## SiO2 on Si(111), Si atom (bonded to 1 H at 1.71 Å and 4 Si at 2.35 to 2.54 Å; bonded to the added H; 3.6 Å into the Si from the interface) at interstitial H (charge -1; 3.0 Å into the Si from the interface) in a stack
r2SCAN ΔSCF on HSE06 geometries results
remark: atoms' shifts narrowly missed their lab check; one small model of the interface; the frozen core made Si's shifts 12% too large in test molecules
Si 2p core-level shift (CLS) referenced to the same atom in the defect-free cell: -0.49 eV